an In dangling bond (backed by two As and one O) near the interface of HfO2 on In-terminated InAs(001), 0.3 Å into the InAs from interface 1, the upper cation-terminated (001) face of InAs against HfO2, total charge 0, reaction: among the atoms of In• + HF, a step that breaks As-In and F-H and forms As-H by r²SCAN (remark: one path at one site in one model; not checked against measurements) -> EFS − EIS -0.40 eV
amorphous multicomponent oxide with In, Ga and Zn cations in a mole ratio of 1:1:2, Zn atom (bonded to 4 O; to 5 O without the defect; 2.57 Å from the defect) at an O vacancy (charge 0; the missing O was bonded to 2 In and 2 Zn; nearest metals Zn at 1.6 Å, In at 1.9 Å, In at 2.4 Å, Zn at 2.6 Å and Ga at 3.3 Å) by r²SCAN (remark: such values missed their lab check; a learned potential made the glass) -> electric quadrupole interaction constant C_Q(⁶⁷Zn) 17.8 MHz, ηQ 0.75
threefold-coordinated Ge atom with one dangling bond and three Ge neighbours, near the interface between Al₂O₃ and Ge(001), 0.7 Å into the Ge from interface 1, the upper (001) face of Ge against Al2O3, total charge 0, reaction: Ge-H + H2O → Ge-OH + H2 by r2SCAN+rVV10 (remark: one path at one site in one model; an end point may not be fully relaxed; more than one step, with one saddle converged; the path dips below its start; not checked against measurements) -> barrier for the forward reaction 1.12 eV
wurtzite ZnO with Cd on 8.33% of the cation sites, (0001) film at +1% biaxial strain, one quasi-random Zn44Cd4O48 cell, uniform polarization reversal through the layered hexagonal structure by r2SCAN+rVV10 -> average anion displacement during polarization switching, measured against the cations 1.177 Å, effective anion charge averaged over the switching path -2.03 e
Si-N bond cleavage in Si(NHSiH₃)₂(OH)-NHSiH₃ (silicon nitride cluster model) by H₂O₂ in water, O-O bond of H₂O₂ retained, 3 further explicit waters, etchant at 1 mol/L, associative path by ωB97M-V/C-PCM//B3LYP-D4 (remark: this method missed its lab check; the change with temperature is unreliable; ωB97M-V's Si-N barriers are far below those from measured etch rates) -> log₁₀(k_TST/s⁻¹) per bond (80 °C, [etchant] = 1 M) -3.2
threefold-coordinated Si atom with one dangling bond and three Si neighbours, near the interface between HfO₂ and Si(001), 0.7 Å into the Si from interface 2, the lower (001) face of Si against HfO2, total charge 0, reaction: Si-H + H2O → Si-OH + H2 by RPBE (remark: one path at one site in one model; an end point may not be fully relaxed; not checked against measurements) -> energy of the initial state with respect to a lone neutral passivated site and a free H₂O molecule 0.08 eV
WPt2 [Immm], averaged over orientations, single crystal with fully diffuse surfaces by RPBE + a Boltzmann size-effect model (remark: not checked against measurements; its bulk resistivity comes from a calculation that missed its lab check) -> ρ(295 K) of a square wire, w = h = 5 nm 50.7 micro-ohm cm, ρ(295 K) of a square wire, w = h = 10 nm 37.1 micro-ohm cm, ρ(295 K) of a square wire, w = h = 20 nm 30.3 micro-ohm cm, ρ(295 K) of a square wire, w = h = 50 nm 26.3 micro-ohm cm
tantalum trialuminide (TaAl₃) [I4/mmm, No. 139], D022 structure, in uniaxial strain normal to (100), lateral lattice held by GGA-PBEsol -> true stress at 1.2% elongation 3.03 GPa, true stress at 3% elongation 7.28 GPa, true stress at 6% elongation 13.5 GPa, true stress at 9% elongation 18.6 GPa, true stress at 12% elongation 22.7 GPa, true stress at 15% elongation 25.8 GPa
interstitial Ga near the interface of amorphous Al2O3 on amorphous InGaZn4O7, 0.2 Å into the amorphous Al2O3 from interface 1, bonded to 4 O at charge +3, bonded to 3 O + 2 Zn at charge +1 by HSE (remark: one site in one model) -> net magnetic moment (spin only) in charge state +1 0.00 Bohr magnetons, shortest bond length of the Ga atom, to O, charge state +1 1.894 Å, IAO charge of the Ga atom, charge state +1 0.25 e
cubic Y2O3 [Ia-3], Si on Y's site, on the Y site with 6 O neighbours at a mean 2.28 Å, net spin 0 μB at charge +1 and 1 μB at charge 0 by HSE06 + one-dimensional multiphonon theory (remark: one charge is never the lowest (negative U); the carrier changes its orbital on the way; from an extrapolated curve; near or past the s-wave limit, so it only shows fast capture; depends on where the coupling is taken; such values missed their lab check badly, and real capture can be far faster) -> σn(T = 300 K) for direct multiphonon capture of an electron at a defect of charge +1 4.5e-13 cm², σn(T = 150 K) for direct multiphonon capture of an electron at a defect of charge +1 8.4e-13 cm², σn(T = 450 K) for direct multiphonon capture of an electron at a defect of charge +1 3.1e-13 cm², nonradiative electron capture coefficient at 300 K, direct multiphonon emission, for a center initially in charge state +1 7.3e-06 cm³/s, Eσ for electron capture near 300 K, initial charge state q = +1 -0.02 eV
interstitial Ni in amorphous Hf₂Si₂O₅N₂, charge +1, Fermi level at mid-gap, mean over cells' lowest sites by HSE06 on r2SCAN geometries (remark: not checked against measurements; a learned potential made the glass) -> solution energy relative to an isolated Ni atom -2.93 eV
A-lanthanum sesquioxide, In-for-La substitution by r²SCAN (remark: this charge state isn't settled) -> nearest-neighbour In–O distance, charge state +3 2.22 Å, displacement of In from the lattice site in charge state +3 0.49 Å
the reaction CHCNH2* → CHCNH* + H* on Al/Cu-terminated θ-CuAl2(101) by optB88-vdW//rev-vdW-DF2 (remark: not checked against measurements) -> ΔE_rxn (species adsorbed separately) 0.21 eV
pristine β-Si₃N₄(10-10), B atom (bonded to 3 Cl, and to N of the surface) of intact adsorbed BCl3, coverage 0.76 per nm² by r2SCAN ΔSCF on r2SCAN+rVV10 geometries (remark: not checked against measurements; at best metastable, as a reacted form is lower; a bond of the surface opens) -> initial-state component of the B 1s binding energy shift with respect to B coordinated by 3 Cl atoms in gaseous BCl₃ 1.73 eV
2H-molybdenum(IV) telluride, Mg-for-Mo substitution by DD-RSH-CAM (remark: this charge state isn't settled) -> nearest-neighbour Mg–Te distance, charge state -3 2.80 Å, displacement of Mg from the lattice site in charge state -3 0.10 Å
Ge(111), with one H on each top Ge atom, band of the antisymmetric Mo-O stretch of O bonded to Mo (one mode per cell) at the reacting site after the step Ge-H* + MoO2Cl2 → Ge-MoO2Cl* + HCl, 1.2 nm² cell by r2SCAN+rVV10 (remark: the product may have lower forms) -> harmonic vibrational wavenumber ν̃ 973 cm-1, ν̃_harm with H replaced by ²H 973 cm-1
SiCl₄* on Co/Si-terminated CoSi(100) precovered with 20.5 Co*/nm², 1.17 nm² cell by rev-vdW-DF2 -> smallest bond length between Cl of the adsorbate and Co of the surface 2.46 Å, maximum Cl-Si bond length within the adsorbate 2.07 Å
InSb (space group F-43m) doped with 9.0×10²⁰ cm⁻³ Ge occupying 6.25% of the Sb sublattice, periodic array of neutral dopants, at the undoped r2SCAN+rVV10 lattice, no spin-orbit coupling by TASK on r2SCAN geometries (remark: not checked against measurements) -> number of free holes per dopant atom 1
(2×1) Si₀.₅Ge₀.₅(100) with one hydrogen atom chemisorbed on each atom of the surface dimers, etch step (*Si)Ge(OH)3 + H2O(g) + H2O(g) → *SiH + Ge(OH)4(g) + H2O(g) (H2O breaking the last Ge-Si back bond, with a second H2O as the proton's relay; once the site has reacted with 2 H2O), at the Ge that starts bonded to O at 1.78, O at 1.79, O at 1.80 and Si at 2.40 Å, whose 2.40 Å bond breaks, 1.22 nm² cell by transition-state theory on rev-vdW-DF2//r2SCAN+rVV10 (remark: r2SCAN+rVV10 missed its lab check on barriers; one random arrangement of the alloy; the relay never takes the proton) -> log10(k/s⁻¹) for barrier crossing from the adsorbed state at 25 °C -20.9, log10(k/s⁻¹) for barrier crossing from the adsorbed state at 250 °C -6.7, log10(k/s⁻¹) for barrier crossing from the adsorbed state at 600 °C 0.8
non-crystalline HfO₂ on top of a single WSe₂ monolayer, Hf atom (bonded to 6 O at 1.96 to 2.23 Å; 4.9 Å from the defect's centre; 2.9 Å into the amorphous HfO2 from the interface) at interstitial H (charge +1; 1.7 Å into the amorphous HfO2 from the interface) in a stack by r2SCAN ΔSCF on HSE06+D3(BJ) geometries (remark: atoms' shifts narrowly missed their lab check; one small model of the interface; includes a wider rearrangement of the stack; the frozen core made Hf's shifts 21% too large in test molecules) -> Hf 4f binding energy shift relative to the average inside the defect-free amorphous HfO₂ 0.21 eV
amorphous multicomponent oxide with In, Ga and Zn cations in a mole ratio of 4:1:1, O atom (neighbours Zn at 1.90 Å (which has 3 O), In at 2.11 Å (5 O), In at 2.14 Å (6 O), In at 2.46 Å (6 O); 2.28 Å from the defect) at an O vacancy (charge +2; the missing O was bonded to 2 In and 1 Zn; nearest metals In at 2.3 Å, Zn at 2.4 Å, In at 2.6 Å, Zn at 2.9 Å and In at 3.1 Å), 1 eV broadening, energy scale calibrated to ZnO's measured peak by LAK with a full core hole on r2SCAN geometries (remark: such values missed their lab check; a learned potential made the glass) -> E_onset (O K-edge, σ = 0.25 Mb) 531.41 eV, centre of gravity of the oxygen K-edge X-ray absorption spectrum over 528–548 eV 538.37 eV, O K-edge XANES peak energy (peak 1 of 3) 533.4 eV, O K-edge absorption peak energy (2nd of 3 peaks) 538.0 eV, O K-edge XANES peak position (peak 3 of 3) 544.4 eV
amorphous Ga-Zn mixed oxide with a molar Ga-to-Zn ratio of 1:5, Zn atom (bonded to 4 O; to 5 O without the defect; 3.42 Å from the defect) at interstitial H (charge -1; as a hydroxyl; nearest metals Zn at 2.3 Å, Zn at 2.5 Å, Zn at 2.8 Å, Zn at 3.0 Å and Zn at 3.4 Å) by r²SCAN (remark: such values missed their lab check; a learned potential made the glass; metals trap two of the electrons, and in HSE06 such forms are almost never as stable as charge +1; includes a lasting rearrangement of the glass) -> electric quadrupole interaction constant C_Q(⁶⁷Zn) -20.0 MHz, ηQ 0.72
Ni adsorbed on free-standing single-layer GaTe by rev-vdW-DF2 (remark: the same atoms are lower as another defect; not checked against measurements) -> ΔHf(q = 0) vs fcc Ni 1.61 eV
outward hopping of atomic H at the Ru(10-10) facet, the most weakly bound atom of an adsorbed layer of 10.1 H atoms/nm² (7 per cell), with the others left on the surface, from its most stable site 2.15 to 4.3 Å deep to that up to 2.15 Å deep, no tunneling by rev-vdW-DF2 + harmonic transition-state theory (remark: not checked against measurements; the saddle leads to a state with another adatom moved) -> log₁₀(k/s⁻¹) at 200 °C 4.5, log₁₀(k/s⁻¹) at 300 °C 6.0, log₁₀(k/s⁻¹) at 400 °C 7.1